DFT results

- a shorted capacitor of polar (Pca21) Hf0.5Zr0.5O2 (001) between N-ended TiN(111) electrodes, 8 cation planes thick, ordered alloy, rock-salt TiN strained to fit the film, abrupt single-domain model, polarization counted from cubic fluorite, with 1 O added for each outermost cation at its top interface, at the bottom electrode: r2SCAN+rVV10 (remark: this method missed its lab check; an electrode reconstructed; sensitive to spin; includes any change in the interface's bonding) change in electron Schottky barrier height on polarization reversal (P away from minus toward the electrode) -2.24 eV, effective interfacial screening length -0.170 Å
- homogeneous gas-phase silylation step RhCl(PF3)2 + SiHCl3 → Rh(SiCl3)(PF3)2 + HCl: r2SCAN-D4//ωB97X-D3(BJ) (remark: not checked against measurements) H(TS) − ΣH(isolated starting reactants) at 298 K for step 2 of 2 on the singlet path -21.9 kJ/mol
- O_i in a-In-Ga-Zn-O (In:Ga:Zn = 3:2:1): DD-PBE0 (remark: a learned potential made the glass; not checked against measurements; it may sooner change its charge at some sites; a lower hop is often missed) standard deviation over sites of the lowest single-hop barrier (charge -2, the spare oxide ion moves on) 0.22 eV
- a-In-Zn-O (cation ratio In:Zn = 1:3), O atom (bonded to 4 Zn; 3.98 Å from the defect) at an O vacancy holding one H (charge +1; as H on metal; the missing O was bonded to 3 In and 1 Zn; nearest metals In at 2.0 Å, In at 2.3 Å, Zn at 2.6 Å, In at 2.7 Å and In at 3.6 Å): r2SCAN meta-GGA (remark: not checked against measurements; a learned potential made the glass; without the cell's charged background, about 0.2 eV higher per unit of positive charge; with the core hole its sign may differ) ΔEB(O 1s, initial state) with respect to the pristine-film O average 0.11 eV, initial-state chemical shift of the O 1s XPS binding energy from the same atom's defect-free value 0.35 eV